When the (11-20) facet of silver aluminum diselenide (AgAlSe2) (space group #156) (film thickness 7.4 Å) is calculated with mTASK, the ionization potential is 5.9 eV.
We ran LDA on the (10-10) surface of Ca3STe2 (space group P63/mmc) (11.0 Å film) (remark: doubtful: the cells may differ in a second way, such as a distortion that only some of them made, so their differences needn't come from the stated change) and found that its ionization potential is 4.3 eV.
We ran r2SCAN+rVV10 on the (001) facet of monoclinic lanthanum orthotantalate (film thickness 11.5 Å) and found that its ionization potential is 5.9 eV.
We ran r²SCAN on the (11-20) facet of Cd3Mg2SSe4 (space group #160) (film thickness 4.2 Å) and found that its ionization potential is 6.3 eV.
We ran r2SCAN+rVV10 on the (11-20) surface of BaCoF6 (space group R-3m) (3.6 Å film) and found that its ionization potential is 8.4 eV.
When the (110) surface of Hg2SeTe (space group Pmn21) (12.0 Å film) is calculated with PBEsol+D3, the ionization potential is 5.3 eV.
When the point defect V_Se× (site 1 of 2) in a sheet of HBiSe2O6 (30 atoms/cell) is calculated with HISS (remark: doubtful), the ionization potential is 6.9 eV.
We ran HISS on the (010) facet of ordered GeS0.5Te0.5 (space group #11) (film thickness 10.0 Å) and found that its ionization potential is 5.4 eV.